Computed values

r2SCAN + spin-orbit coupling gives Pt$_{6}$CoV$_{2}$ (Fmmm) a magnetocrystalline anisotropy K of 3.71 MJ/m³ and a magnetic anisotropy energy (MAE) of 1.0 meV per magnetic atom.
r²SCAN predicts that Cu$_{4}$Pd (I4/m) has a Cu–Cu nearest-neighbor distance of 2.52 Å and a nearest-neighbour bond length d(Pd–Cu) of 2.59 Å.
r²SCAN gives IrNpSrO$_{6}$ (P-31c) a formation enthalpy of -2.39 eV per atom.
r²SCAN predicts that the 197Au Mössbauer parameters of AuPtY$_{2}$ (Fm-3m) has an electric quadrupole splitting at the gold nucleus of 0.00 mm/s.